| crystal | symmetry | case | method | remark | result |
|---|---|---|---|---|---|
| NaCaAsO4 | I-4 | - | HSE12s | - | theoretical band gap 5.9 eV |
| CrAu2Pd | P4/mmm | - | MACE-MPA-0 (machine-learned potential) | - | volume 17 Å³/atom |
| CsInBiH | P3m1 | - | SG4 | without LO-TO splitting | top optical phonon 1381 cm-1 |
| Ag2 Cu1 S4 Sn1 | No. 42 | - | HSE | - | volume 22 Å³/atom |
| YAsTe | P4/nmm | at 1.5 GPa | HSE | - | theoretical band gap 0.0 eV |
| B1 In1 Zr3 | No. 221 | - | LDA | without LO-TO splitting | top optical phonon 623 cm-1 |
| C2 Ge1 Si11 | No. 160 | uniaxial strain ∥ [0001]: -0.8% | HSE | - | volume 17 Å³/atom |
| SrMg3Cd2 | P6/mmm | - | PET-OMat-S (machine-learned potential) | - | volume 27 Å³/atom |
| Mg4CuAg | P4/mmm | - | r²SCAN | - | density 4.041 g/cm³; mean distance to the nearest neighbour 2.777 Å; lattice constant a 3.257 Å; lattice constant c 10.41 Å; mean distance from the Cu site to its 8 nearest neighbours 2.731 Å |
| CuAlTe2 | Pm | at 1.5 GPa | HSE06+D3 | doubtful; without LO-TO splitting | top optical phonon 362 cm-1 |
| Ge1 Si1 Ta1 | No. 43 | at the lattice parameters of MoGeSi | r²SCAN | - | mean distance to the nearest neighbour 2.559 Å; mean distance from the Ta site to its 10 nearest neighbours 2.684 Å |
| Mn2 Pd1 Zr3 | No. 123 | - | SevenNet-0 (machine-learned potential) | without LO-TO splitting | top optical phonon 220 cm-1 |
| Ag1 Ba1 Bi1 Se3 | No. 11 | - | GGA-PBEsol | - | volume 28 Å³/atom |
| antiperovskite Sr3SnO | No. 221 | ε_biax = +2.4% in the (001) plane, all other strains zero | N12 | - | lowest optical phonon at the zone centre (negative if imaginary) 83.84 cm⁻¹ |
| Au1 Ca1 Cu1 La1 | No. 38 | - | HSE12s | - | theoretical band gap 0.0 eV |
| Ru2 Si1 Zr1 | No. 225 | - | mBJ | - | theoretical band gap 0.3 eV |